Crystal; System; Functional; Remark; net spin magnetization summed over all Hf sites [electrons]; net spin magnetization summed over all Mg sites [electrons]; net spin magnetization summed over all Nb sites [electrons]; net spin magnetization summed over all O sites [electrons]
monoclinic HfO2; Mg–Nb complex (Mg_Hf–Nb_Hf), charge 0, spin 1/2, about C1 symmetry; HSE06; this charge is never the stable one; -0.03; 0.00; 0.00; 1.03